Calculated properties

With r²SCAN on r²SCAN+rVV10 geometries, we obtain for a surface N atom (bonded to 2 H, and to O of the adsorbate; donating an H bond to O; 2.0 Å above the adsorbate-free surface's top heavy atom) beside reacted O3 (split into HO2 (with H from the slab, on Hf) and H2NO (with NH2 from the slab, with no bond to the surface)) on aminated monoclinic HfO2(001), with 3.8 bridging NH2 and 3.8 bridging OH per nm² (coverage 0.95 per nm²) (remark: the surface is metastable, as it has a lower form; other products may be lower) a ground-state Bader charge of N of -0.19 e. Calculations on a surface Ga atom (bonded to 3 O, and to O of the adsorbate; 0.4 Å below the adsorbate-free surface's top heavy atom) beside intact adsorbed acetic acid on pristine β-Ga2O3(010) (θ = 0.73 nm⁻²) with r²SCAN on r²SCAN+rVV10 geometries (remark: the surface is metastable, as it has a lower form; at best metastable, as a reacted form is lower; a bond of the surface opens) yield a ground-state Bader charge of Ga of 1.88 e and a q_Bader(Ga) with the core hole (hole charge included) of 2.25 e. Calculations on Te on Si's site next to interstitial O in diamond cubic Si (Fd-3m) (charge +1, spin 1/2, about Cs symmetry, nucleus: Te with 4 Si at 2.58 to 2.68 Å, part of the defect, 2.68 Å from the atom with the most spin) with PBEsol on HSE06 geometries (remark: probably depends on the cell's size) yield a Voronoi atomic spin population ρ of 0.025 electrons. Calculations on a nearest-neighbor W_Hf–Vac_Zr pair in ordered Hf0.5Zr0.5O2 (Pc) (polar orthorhombic phase, Hf and Zr in alternate (001) planes, charge -3, spin 1/2, about C1 symmetry, nucleus: O with 1 W at 2.09 Å, 2 Zr at 2.14 to 2.38 Å and 1 Hf at 2.23 Å, 2.09 Å from the atom with the most spin) with HSE06 hybrid DFT yield a Fermi contact hyperfine coupling a_iso of ¹⁷O of 0.11 MHz, an electron–nuclear dipolar coupling constant T for ¹⁷O (A∥ = A_iso + 2T) of -5.08 MHz, a ¹⁷O quadrupolar coupling constant CQ of -1.73 MHz, an asymmetry parameter η of 0.59, a Voronoi atomic spin population ρ of 0.043 electrons and a spin-up minus spin-down p occupation in the atom's PAW sphere of 0.013 electrons. With transition-state theory on HSE06-D3(BJ)//r²SCAN+rVV10, we obtain for the reaction O-SiH3* + H2O → O-SiH2(OH)* + H2 (co-reactant's ligand exchange; following O-H* + SiH3(NiPr2) → O-SiH3* + HNiPr2; the grafted Si is bonded to one O of the surface) on hydroxylated Al2O3(0001) of the α phase, with 15.3 bridging OH groups per nm² (in-plane supercell area of 1.37 nm²) (remark: r2SCAN+rVV10 missed its lab check on barriers) a common logarithm of the rate coefficient in s⁻¹ for reaction from the adsorbed state at T = 300 °C of -2.5 and a common logarithm of the rate coefficient in s⁻¹ for reaction from the adsorbed state at T = 400 °C of -0.5. Calculations on lanthanum diffusion by exchange with a vacancy in Cu (Fm-3m) (on the Cu sublattice, in a pair with one Cu vacancy) with PBEsol on r²SCAN geometries (remark: not checked against measurements) yield a migration energy for three-dimensional diffusion of 1.30 eV, an energy of the highest solute–vacancy exchange transition state above the lowest-energy solute–vacancy pair of 1.30 eV and a binding energy of the solute–vacancy pair (positive values mean binding) of 1.34 eV. Calculations on the reaction O-SiHCl2* + H2O2 → O-SiHCl(OOH)* + HCl (co-reactant's ligand exchange; following O-H* + SiHCl3 → O-SiHCl2* + HCl; the grafted Si is bonded to one O of the surface) on (101) surface of α-cristobalite SiO2 with 4.9 Q³ silanols per nm² (in-plane supercell area of 1.63 nm²) with r²SCAN+rVV10 yield a TS bond length of the new Si-O bond of 1.76 angstrom, a TS bond length of the new H-O bond of 1.37 angstrom, a TS bond length of the new H-Cl bond of 2.00 angstrom, a transition-state O-H bond length, shorter of the two bonds broken of 1.00 angstrom, a transition-state O-H bond length, longer of the two bonds broken of 1.09 angstrom and a saddle-point distance R(Si···Cl) of the bond broken in the reaction of 2.69 angstrom. Calculations on rock-salt MgO with 2 Al for Mg and 2 Li for Mg in 16 formula units (lowest arrangement found, stress-free, space group P4/mmm, pseudocubic axes a ≤ b ≤ c, single domain at 0 K and fixed strain) with DFT-LDA (remark: not checked against measurements; r2SCAN+rVV10 misses the rise in permittivity seen in real (Be,Mg)O films) yield a large-signal permittivity along a over ±1 MV/cm of 14.0, a Pa(1 MV/cm) − Pa(0) of 1.15 μC/cm2 and a stored energy density at 1 MV/cm along a of 0.58 J/cm³. Calculations on Ag guest atoms at the symmetric (10-13)[1-210] tilt boundary of hcp Ru (substituted for Ru, areal solute concentration 4.5 atoms/nm²) with r2SCAN meta-GGA yield a smallest distance between two Ag atoms of 2.70 angstrom, a minimum Ag-Ru distance of 2.78 angstrom, a Bader partial charge on the Ag solute of -0.07 e and a dilation normal to the GB plane relative to the clean GB of 0.12 angstrom. Calculations on an N atom (in C2H6N; bonded to 2 C, and to Al of the surface) of reacted ZrCp(NMe2)3 (split into C9H17N2Zr (on Al and N) and C2H6N (on Al)) on bare AlN(10-10) surface (θ = 0.59 nm⁻²) with r²SCAN+rVV10 (remark: other products may be lower) yield a shortest N–C bond length of 1.43 angstrom, a longest N–C bond of 1.45 angstrom, a N–Al bond length to the surface of 1.86 angstrom and a vertical distance above the highest heavy atom of the adsorbate-free surface of 1.8 angstrom. With r²SCAN on r²SCAN+rVV10 geometries, we obtain for R3m γ-InSe with 3.12% Si_In (Si concentration 5.3×10²⁰ cm⁻³) (bulk layered material, dopants in the neutral charge state, periodically repeated, on the site beside 3 Se and 1 In above the midplane of its layer (along z), pristine-host r2SCAN+rVV10 cell, 3m point symmetry, without SOC) (remark: the same calculation in HSE06 missed its lab check; another form is close in energy, and other methods may prefer it; the sampled k-points may miss some valleys) a shift of the absorption edge to higher energy in the dopant-free host with the same number of extra electrons in jellium of 0.875 eV, a conductivity effective mass of the undoped host with an equal electron concentration in jellium of 0.344 m_e and an unscreened plasma energy ħω_p of the undoped host at the same electron density in jellium of 1.46 eV. Calculations on the band of the rock of CH3 bonded to Si (the highest in wavenumber of 3 such; 3 modes per cell) at the reacting site after the step N-H* + SiMe3(NMe2) → N-SiMe3* + HNMe2 on (10-10) surface of β-Si3N4 bearing 4.5 NH2 and 4.5 NH per square nanometer (in-plane cell area of 1.3 nm²) with r²SCAN+rVV10 (remark: the product may have lower forms) yield a relative contribution of the named vibration to the band of 72 %. With HSE06 hybrid DFT, we obtain for Mg_Ti in anatase TiO2 (I41/amd) (M_tot = 1 μ_B at q = +1, M_tot = 0 μ_B at q = 0) (remark: the same atoms are lower as another defect; the host also self-traps holes; from an extrapolated curve; such barriers missed their lab check, and real ones can be far lower) a ΔEb for hole capture, q = 0 (classical, from potential energy curves along the configuration coordinate) of 0.05 eV and a non-radiative hole-capture barrier by Marcus theory, starting from charge state 0 of 0.06 eV. With HSE06 hybrid DFT, we obtain for a nearest-neighbor In_Ga–Mn_Ga pair in GaN (charge +1, spin 3/2, about C1 symmetry, nucleus: Ga with 4 N at 1.93 to 2.01 Å, 3.18 Å from the atom with the most spin) (remark: the isotropic part lacks core polarization) an isotropic hyperfine parameter a(⁶⁹Ga) of 18.7 MHz and a b(⁶⁹Ga) (axial hf term, A∥ = a + 2b) of 1.06 MHz. Calculations on a nearest-neighbor B_C–Sn_C pair in C (Fd-3m) (C3v-symmetric defect, net charge 0) with RPBE at r²SCAN's lattice yield a mean B–C distance (defect B to 3 C neighbours) of 1.532 angstrom. With binary-encounter-Bethe (BEB) theory on G0W0 levels//ωB97X-D3(BJ), we obtain for gaseous Mg(SiMe3)Cl (name: chloro(trimethylsilyl)magnesium) (remark: this method missed its lab check) a peak electron-impact total ionization cross section (TICS) of 20.1 Å². With r2SCAN meta-GGA, we obtain for Mg on the Si site at the (011) twin boundary in MnP-type NiSi (preferred segregation site, areal solute density 1/0.66 nm⁻²) a distance from the Mg solute to the nearest Ni atom of 2.44 angstrom, a distance from the Mg solute to the nearest Si atom of 2.72 angstrom, a net atomic charge of the Mg solute (Bader) of 1.58 e and a site volume of the Mg solute from Voronoi tessellation of 14.1 Å^3. With r2SCAN meta-GGA, we obtain for a nearest-neighbor Al_Ge–Y_Ge pair in alpha-quartz GeO2 (P3121) (most stable geometry for each charge state) (remark: the supercell may bias an open shell's anisotropy; not checked against measurements) a formation energy shift per percent of tensile biaxial (001) strain, q = -1, at EF = EV of -90 meV/%, a lowest slope of formation energy vs. tensile strain among defect orientations, uniaxial stress along [100], charge -1, Fermi level at the valence band maximum of -60 meV/% and a max ∂E_form/∂ε for [100] uniaxial stress, tension positive, maximum taken over orientations, charge state q = -1, εF = VBM of -3 meV/%. With HSE06-D3(BJ) on r²SCAN+rVV10 geometries, we obtain for an antiparallel bilayer of CdI2-type ZnCl2 on GaS midway between AbbA BaC and AbbA CbA stacking (anion positions in capital letters, lowest plane first, strained to remove the lattice mismatch) (remark: not checked against measurements; sensitive to the layer spacing, which this method didn't relax) an energy with respect to the AbbA BaC stacking configuration of 12.50 meV per unit cell. Calculations on HCOOH* → CHOH* + O* on Mo(110) already carrying 2.9 × 10¹⁴ (CH3)3CN/cm² (in-plane cell area 1.75 nm²) with r²SCAN+rVV10//rev-vdW-DF2 (remark: the same calculation in rev-vdW-DF2 missed its lab check on clean surfaces' barriers; any barrier to entering the layer is left out) yield a transition-state level on the energy profile, with the gas-phase reactant as zero of -1.15 eV. With ωB97M-V/C-PCM//B3LYP-D4, we obtain for aqueous Sc-O scission with HF2⁻ as the etching species (ScCl2(H2O)-OSc(OH)2(H2O) cluster for Sc2O3) (3 extra explicit H2O, [etchant] = 1 M, incoming ligand coordinates to the metal first) (remark: this method missed its lab check; the change with temperature is unreliable; the metal has fewer neighbors than in many solids, so may react far more easily than its film; the metal may hold too few waters; ωB97M-V's barriers on metals are below measured ones; forms with a further bridge, which can be much lower, were left out) a log10 of the pseudo-first-order Eyring rate constant per bond in s⁻¹ at 80 °C and 1 mol/L etchant of 2.9. With ωB97M-V/SMD//B3LYP-D4, we obtain for TS4 for the aqueous cleavage of the Si-O bond in the SiF3-OSi(OH)3 cluster model of SiO2 by H3PO4 (2 further explicit waters, etchant at 1 mol/L, associative path; at this point: Si-O breaks) (remark: the vibrations don't confirm a saddle) a Si-O WBO (bond to leaving group) of 0.11, an intrinsic atomic orbital (IAO) charge on the Si center of 2.00 e and a charge of the departing O atom in the intrinsic atomic orbital basis of -0.87 e. Calculations on tetragonal-phase ZrO2 with space group P42/nmc (epitaxially strained to the (011) plane of the polar phase at +2% biaxial strain, in its own lowest-energy orientation) with GGA-PBEsol (remark: the same calculation in r2SCAN+rVV10 missed its lab check) yield an energy relative to the polar orthorhombic Pca2_1 film of 40.6 meV per formula unit. Calculations on one He atom in glassy La2Si2O7 (at one cell's bottleneck, in a ring of 4 La and 4 O atoms, centred 1.65 Å from the nearest atom of the undisturbed glass, closest contact He to O 2.08 Å) with r²SCAN+rVV10 (remark: not checked against measurements; a learned potential made the glass; bonds of the glass change) yield an activation energy for permeation, from the gas phase to the top of the easiest path through the glass of 0.91 eV, a diffusion activation energy ED (maximum along the most favourable pathway through the glass, measured from the most stable site) of 0.80 eV and a zero-point energy (ZPE) correction to the energy barrier for permeation of 0.06 eV.